DFT results

r2SCAN+U predicts that Tl2MnSnF6 (R-3) has a mean net atomic charge of Tl from Bader analysis of 0.86 e, a mean net atomic charge of Mn from Bader analysis of 1.65 e, a mean net atomic charge of Sn from Bader analysis of 1.65 e and a mean net atomic charge of F from Bader analysis of -0.84 e.

r2SCAN gives hexagonal Sc$_6$FeSn$_2$ (#189) a mean net atomic charge of Sc from Bader analysis of 1.32 e, a mean net atomic charge of Fe from Bader analysis of -3.25 e and a mean net atomic charge of Sn from Bader analysis of -2.34 e.

r2SCAN gives tetragonal InGa$_4$ (#139) a mean net atomic charge of In from Bader analysis of 0.36 e and a mean net atomic charge of Ga from Bader analysis of -0.09 e.

r2SCAN predicts that Sr4In3Ge (Pmm2) has a mean net atomic charge of Sr from Bader analysis of 1.33 e, a mean net atomic charge of In from Bader analysis of -1.23 e and a mean net atomic charge of Ge from Bader analysis of -1.63 e.